crystal  symmetry  method  remark  result
BaPb$_{2}$S$_{3}$  I4/mmm  r2SCAN+rVV10  -  hole mass in the heaviest direction 0.55 mₑ; holes' distance to the next band at their edge 0.54 eV; electrons' least distance to the next band, among the states near their edge 0.22 eV; holes' least distance to the next band, among the states near their edge 0.24 eV; distance from the electrons' edge to the other spin's 0.00 eV; distance from the holes' edge to the other spin's 0.00 eV
AlSiSe3  R-3  r2SCAN+rVV10  -  hole mass in the heaviest direction 1.05 mₑ; holes' distance to the next band at their edge 0.87 eV; electrons' least distance to the next band, among the states near their edge 0.89 eV; holes' least distance to the next band, among the states near their edge 0.56 eV
ZrTe$_{2}$I$_{2}$  C2/m  r2SCAN+rVV10  -  hole mass in the heaviest direction 6.83 mₑ; holes' distance to the next band at their edge 0.23 eV; electrons' least distance to the next band, among the states near their edge 0.28 eV; holes' least distance to the next band, among the states near their edge 0.13 eV; complexity factor of the electrons 3.4
ZrBr2  R3m  DFT (r2SCAN)  or more  hole mass in the heaviest direction 50 mₑ
PbGaI$_{5}$  P4/n  r2SCAN+rVV10  -  hole mass in the heaviest direction 3.71 mₑ; holes' distance to the next band at their edge 0.00 eV; electrons' least distance to the next band, among the states near their edge 0.00 eV; holes' least distance to the next band, among the states near their edge 0.00 eV; limited density-of-states mass of the electrons 2.48 mₑ
Au3TeI  P21/m  r2SCAN+rVV10  -  hole mass in the heaviest direction 1.28 mₑ; holes' distance to the next band at their edge 0.06 eV; electrons' least distance to the next band, among the states near their edge 0.78 eV; holes' least distance to the next band, among the states near their edge 0.02 eV; mean mass of the heavier carrier 0.24 mₑ
chalcopyrite ZnSiAs$_{2}$  -  DFT (r2SCAN)  -  hole mass in the heaviest direction 0.40 mₑ; holes' distance to the next band at their edge 0.14 eV; electrons' least distance to the next band, among the states near their edge 0.14 eV; holes' least distance to the next band, among the states near their edge 0.06 eV
Sr$_{2}$ScIn$_{3}$O$_{8}$  Pmn2$_{1}$  DFT (r2SCAN)  -  hole mass in the heaviest direction 7.03 mₑ; holes' distance to the next band at their edge 0.11 eV; electrons' least distance to the next band, among the states near their edge 1.03 eV; holes' least distance to the next band, among the states near their edge 0.00 eV; distance from the electrons' edge to the other spin's 0.00 eV; distance from the holes' edge to the other spin's 0.00 eV